First-principles data

[LAK with a full core hole on r2SCAN geometries] amorphous InGaZnO4 of low density (5.24 g/cm³), O atom (neighbours Ga at 1.89 Å (which has 4 O), Ga at 1.96 Å (4 O), Ga at 2.01 Å (4 O); 1.77 Å from the defect) at an O vacancy (charge +2; the missing O was bonded to 2 Ga and 1 Zn; nearest metals Ga at 1.8 Å, Ga at 2.0 Å, Zn at 2.3 Å, Zn at 3.0 Å and Zn at 3.7 Å) (remark: such values missed their lab check; a learned potential made the glass; includes a lasting rearrangement of the glass): O K-edge absorption onset shift relative to the same atom without the defect = 0.15 eV, change in oxygen K-edge X-ray absorption centroid energy from that of the same atom without the defect = -0.28 eV
[r2SCAN+rVV10] Si4O5N2 in the amorphous state, one CH4 molecule, most stable location in one simulation box, center-to-nearest-atom distance in undisturbed glass: 2.84 Å, shortest contact: H···O 2.54 Å (remark: not checked against measurements; a learned potential made the glass): E(host + dissolved gas) − E(host) − E(free gas) = -0.10 eV, E_sol(with ZPE) − E_sol(without ZPE) = 0.09 eV
[PBE0-D3(BJ)//ωB97X-D3(BJ)] dissociative electron capture by gaseous C2F5I to give C2F5 + I⁻, parent molecule: pentafluoroiodoethane (remark: not checked against measurements): thermodynamic threshold energy at 0 K = -0.83 eV
[rev-vdW-DF2] Ir(C2H4)Cl2 adsorbed on Ir(111) (remark: some starts fell apart, so it may be short-lived): Bader net charge Q_ads = -0.21 e, adsorption-induced work function change at a coverage of one adsorbate per 1.03 nm² = -0.75 eV, largest harmonic frequency of the adsorbed species = 3108 1/cm
[r2SCAN+rVV10] H/Si(001)-(2×1) (fully covered apart from the reacting sites), band of the Si-H stretch of SiH2 bonded to Cl and Ge (2 modes per cell) at the reacting site after the step SiH2Cl2(g) → SiH2Cl* + Cl* (at neighbouring atoms of two dimers in one row (bare Ge and bare Ge)), simulation cell of 2.4 nm² (remark: the product may have lower forms): position of the band's lowest-lying mode in the harmonic approximation = 2188 1/cm, harmonic frequency ω of the band's highest-frequency mode = 2217 1/cm, harmonic vibrational wavenumber for light polarised along the surface normal = 2216 1/cm, IR frequency in the harmonic approximation, with the E-field along the surface = 2193 1/cm
[transition-state theory on ωB97M-V//r2SCAN+rVV10] α-cristobalite SiO2(101) terminated by 4.9 non-geminal single silanol groups per nm², reaction Hf-O-H* + GaMe3 → Hf-O-GaMe2* + CH4 (next cycle's ligand exchange; following O-H* + HfCl4 → O-HfCl3* + HCl and then O-HfCl3* + H2O → O-HfCl2(OH)* + HCl and then O-HfCl2(OH)* + H2O → O-HfCl(OH)2* + HCl and then O-HfCl(OH)2* + H2O → O-Hf(OH)3* + HCl; the grafted Hf is bonded to one O and one OH of the surface), surface supercell of 1.63 nm² (remark: r2SCAN+rVV10 missed its lab check on barriers): log10 k_ads→TS (k in s⁻¹) at 300 °C = 4.4, log10 k_ads→TS (k in s⁻¹) at 400 °C = 5.5
[LC-ωPBE-D3(BJ)/SMD//B3LYP-D4] aqueous Si-N bond-breaking etch reaction between two HF molecules and the Si(NH2)3-NHSiH3 cluster model of SiN_x, with 3 extra water molecules treated explicitly, 1 mol L⁻¹ preassembled etchant, via an associative pathway (remark: this method missed its lab check; in ωB97M-V/SMD it lies below a neighboring minimum, so is no barrier from that side): ΔG(isolated reactants → H-transfer TS4) at 25 °C = -66.3 kJ/mol
[binary-encounter-Bethe (BEB) theory on Hartree-Fock orbitals with an ωB97M-V threshold] gaseous Rh(OMe)3, name: trimethoxorhodium (remark: not checked against measurements; Hartree-Fock's electronic state may differ from DFT's): peak total electron-impact ionisation cross-section = 17.2 Å², electron impact energy at maximum σ_ion = 88 eV
[HSE06 on r2SCAN geometries] amorphous In-Ga-Zn oxide (In:Ga:Zn = 5:1:6), O atom (neighbours Zn at 1.89 Å (which has 4 O), Zn at 1.91 Å (4 O), Zn at 2.07 Å (3 O), In at 2.21 Å (7 O); 2.88 Å from the defect) at an O vacancy (charge 0; the missing O was bonded to 1 In and 3 Zn; nearest metals In at 1.5 Å, Zn at 1.5 Å, Zn at 2.4 Å, Zn at 2.9 Å and In at 3.5 Å) (remark: such values missed their lab check; a learned potential made the glass; it may ionize in a larger cell; the sign means little, as η is near 1): nuclear quadrupole coupling constant C_Q of ¹⁷O = 2.53 MHz, EFG tensor asymmetry = 0.89
[PBEsol on r2SCAN+rVV10 geometries] unsupported (011) nanosheet comprising 8 cationic layers of m-Hf0.5Zr0.5O2 (P21/c), layered Hf/Zr ordering, 4 adsorbed H2O per face, 38 Å² surface cell (remark: not checked against measurements; some molecules are loosely bound and turn easily; sensitive to the arrangement of H): size of the vacuum-level shift from one face to the other = 0.05 eV
[r2SCAN meta-GGA] amorphous In-Zn mixed oxide with a molar In-to-Zn ratio of 5:1, O atom (bonded to 4 In; to 3 In without the defect; 3.41 Å from the defect) at an O vacancy holding two H (charge +2; as one H on metal and a hydroxyl; the missing O was bonded to 3 In; nearest metals In at 2.1 Å, In at 2.1 Å, In at 2.3 Å, In at 3.4 Å and In at 3.6 Å) (remark: not checked against measurements; a learned potential made the glass; includes a lasting rearrangement of the glass; without the cell's charged background, about 0.2 eV higher per unit of positive charge; with the core hole its sign may differ): O 1s XPS binding energy shift (initial-state approximation) referenced to the mean of all O sites in the defect-free film = 0.07 eV, initial-state oxygen 1s core-electron binding energy minus that of the same atom without the defect = 0.06 eV
[harmonic transition-state theory on rev-vdW-DF2] SiF2I* dissociation to SiFI* + F* on Si-terminated IrSi(011) (cell axes ordered b < a < c) (remark: this method missed its lab check on barriers): base-10 logarithm of the forward reaction rate constant in s⁻¹ at 200 °C = 8.2, base-10 logarithm of the forward reaction rate constant in s⁻¹ at 300 °C = 9.0, base-10 logarithm of the forward reaction rate constant in s⁻¹ at 400 °C = 9.5, log10 of the backward rate constant in site⁻¹ s⁻¹ at 300 °C and unit coverages = 4.5
[LAK on r2SCAN geometries] amorphous Ga-Zn oxide (Ga:Zn = 5:1), Ga atom (neighbours O at 1.82, 1.86, 1.90 and 1.99 Å; nearest metal Ga at 2.93 Å; 1.94 Å from the defect) at an O vacancy (charge +1; the missing O was bonded to 3 Ga; nearest metals Ga at 1.8 Å, Ga at 1.9 Å, Ga at 2.9 Å, Zn at 3.7 Å and Ga at 3.7 Å) (remark: not checked against measurements; a learned potential made the glass; the isotropic part lacks core polarization; this form is never the stable one in HSE06): ⁶⁹Ga isotropic hyperfine coupling constant = 175 MHz, smallest-magnitude principal value of the ⁶⁹Ga hyperfine tensor = 161 MHz, ⁶⁹Ga hyperfine principal value (intermediate in magnitude) = 163 MHz, ⁶⁹Ga hyperfine principal value (largest in magnitude) = 199 MHz
[RPBE on rescaled r2SCAN geometries] Ta (Im-3m, #229), unsupported (110) film with a thickness of 3.04 nm, made, 13 monolayers, 300 K, transport along [001] (remark: not checked against measurements; a lower magnetic state may have been missed): conductance per unit width in the ballistic limit = 63.5 G₀/nm, Sharvin conductance per unit area = 1.60 ×10¹⁵ S/m², conductance per unit cross section relative to bulk in the ballistic limit = 0.921, σ/σ_bulk in the constant relaxation time approximation with τ = τ_bulk = 0.850
[ωB97M-V/SMD//B3LYP-D4] aqueous Si-N bond-breaking etch reaction between two HF molecules and the Si(NHSiH3)2F-NHSiH3 cluster model of SiN_x, with 3 extra water molecules treated explicitly, 1 mol L⁻¹ preassembled etchant, via an associative pathway (remark: this method missed its lab check; ωB97M-V's Si-N barriers are far below those from measured etch rates): Gibbs energy of activation at 25 °C taken as the largest increase from the reactants or any preceding minimum = 44.9 kJ/mol, per-bond log10 TST rate (rate in s⁻¹) for 1 M preassociated etchant at T = 25 °C = 4.9
[PBE0-D3(BJ)/SMD//B3LYP-D4 with 12 explicit outer waters] aqueous binding of C3H2O4²⁻ to [Co(H2O)6]²⁺ yielding [Co(C3H2O4)(H2O)4] + 2 H2O, ligand, in any protonation state: malonate (remark: the same calculation in ωB97M-V/SMD missed its lab check; the method's mean absolute error on like measurements is 2.2 log units): log K for binding at 25 °C = 6.7
[optB88-vdW//rev-vdW-DF2] Pt(cod) adsorbed on Si-terminated PtSi(011) (axes b < a < c), cod: 1,5-cyclooctadiene (remark: the same calculation in rev-vdW-DF2 missed its lab check): energy of formation from Pt(s), CH4(g) and H2(g) = 6.21 eV
[B2GP-PLYP-D3(BJ)//ωB97X-D3(BJ)] OH⁻ formation from SiCl3(OH) by gas-phase DEA with loss of neutral SiCl3 (remark: not checked against measurements): thermodynamic threshold energy at 0 K = 3.73 eV
[PBE0-D3(BJ)//ωB97X-D3(BJ)] gas-phase ion-pair dissociation e⁻ + PH(OH) → P(OH)⁺ + H⁻ + e⁻ (remark: not checked against measurements): thermodynamic threshold energy at 0 K = 10.98 eV
[HSE06 + one-dimensional multiphonon theory] beta-Si3N4 (P63/m, #176), hydrogen at an interstitial site, M_tot = 1 μ_B at q = 0, M_tot = 0 μ_B at q = -1, metastable state at q = -1 (remark: one charge is never the lowest (negative U); one vibration describes it poorly; from an extrapolated curve; other routes probably dominate; near or past the s-wave limit, so it only shows fast capture; depends on where the coupling is taken; such values missed their lab check badly, and real capture can be far faster): σp (direct multiphonon, 300 K, q = -1) = 6.8e-15 cm², σp (direct multiphonon, 150 K, q = -1) = 1.3e-14 cm², σp (direct multiphonon, 450 K, q = -1) = 5.2e-15 cm², nonradiative hole capture coefficient at 300 K, direct multiphonon emission, for a centre initially in charge state -1 = 7.8e-08 cm³/s, activation energy of the hole capture cross section near 300 K for charge state -1 = -0.02 eV
[r2SCAN meta-GGA] SiC (F-43m, #216), intrinsic SF on (111), 2% biaxial tensile strain in the plane, periodic repeat of 50 Å (remark: not checked against measurements; a shift away from the gap comes only from the repetition; not converged with the faults' spacing): calculated bandgap narrowing = -0.003 eV, VBM shift relative to the perfect crystal = 0.014 eV, CBM shift relative to the perfect crystal = 0.017 eV
[r2SCAN meta-GGA] fcc Cu(100) with 3.9 O atoms per nm², deposited at random and annealed, mean of 2 samples, 102 Å² surface cell (remark: not checked against measurements; the samples are probably one ordered structure): share of surface-reflected electrons that conserve k∥ = 0.29, fraction of electrons undergoing interband reflection = 0.00
[ωB97X-D3(BJ)] gaseous Ru(C4H6)(CO)⁺, doublet, cation of: (butadiene)(carbonyl)ruthenium: zero-point vibrational energy (ZPVE) = 2.656 eV
[DFT (PBEsol)] wurtzite-type GaN with lutetium substituted on 8.33% of the cation sites, stress-free, Ga44Lu4N48 SQS supercell, one configuration, monodomain (remark: not checked against measurements): e33 = 0.98 C/m², e31 = -0.47 C/m², e15 = -0.28 C/m², effective e31 of a clamped film = -0.78 C/m²